r2SCAN+rVV10 run on EuHAt [#129] finished: magnetic moment on the europium atom = 6.71 μB, magnetic moment on the astatine atom = -0.04 μB
r2SCAN meta-GGA run on Ba₂In₇Ge [#115] finished: avg. Bader vol. (Ba) = 30.2 Å³, avg. Bader vol. (In) = 29.7 Å³, avg. Bader vol. (Ge) = 28.8 Å³
r2SCAN+rVV10 run on K₂MgHf₂Te₆ [#12] finished: avg. Bader vol. (K) = 22.9 Å³, avg. Bader vol. (Mg) = 6.7 Å³, avg. Bader vol. (Hf) = 15.0 Å³, avg. Bader vol. (Te) = 47.3 Å³
r2SCAN meta-GGA run on Sc₃RuAl₃Sn₂ [#189] finished: Sn 5s PDOS per atom integrated over occupied states = 1.3, DOS-weighted average of E − EF over occupied Sn 5s states = -8.11 eV, Sn 5p PDOS per atom integrated over occupied states = 3.2, DOS-weighted average of E − EF over occupied Sn 5p states = -2.92 eV